Computed values

- single-layer AgBiP2S6 with the CuInP2S6 structure, zero-polarization structure, full cell relaxation: r²SCAN+rVV10 (remark: not checked against measurements; it has no polar well) energy relative to the polar form -0.31 meV per 10-atom cell
- single-layer CuYP2Se6 with the CuInP2S6 structure, with no polar displacement, on the polar form's lattice: HSE06 on r²SCAN+rVV10 geometries (remark: not checked against measurements) energy relative to the polar form 56.81 meV per 10-atom cell
- single-layer CuSbP2Se6 with the CuInP2S6 structure, with no polar displacement, on the polar form's lattice: HSE06 on r²SCAN+rVV10 geometries (remark: not checked against measurements) energy relative to the polar form 85.03 meV per 10-atom cell